DFT results

DFT-PBEsol predicts that Ni on C's site in 3C-SiC (F-43m) (charge +2, Ni relaxed off the site, like an interstitial beside a vacancy) (remark: from a small supercell, whose images affect the defect strongly) has a distance from Ni to C (the 3 nearest C among the neighbors of Ni and of its starting site) of 2.11 Å, a stretching force constant between Ni and C (the 3 nearest C among the neighbors of Ni and of its starting site) of 4.4 eV/Å², a distance from Ni to Si (the 3 nearest Si among the neighbors of Ni and of its starting site) of 2.14 Å, a stretching force constant between Ni and Si (the 3 nearest Si among the neighbors of Ni and of its starting site) of 9.7 eV/Å², a distance from Ni to Si (the 4th nearest Si among the neighbors of Ni and of its starting site) of 3.45 Å and a stretching force constant between Ni and Si (the 4th nearest Si among the neighbors of Ni and of its starting site) of -1.3 eV/Å².

DFT (r2SCAN) gives a substitutional nickel dopant (Ni_{C}) in diamond (C) (q = +1, 1 unpaired spin) (remark: rough, as its spin state depends on the k-points) a distance from Ni to C (the nearest C) of 1.76 Å and a distance from Ni to C (the 2nd to 4th nearest C) of 1.76 Å.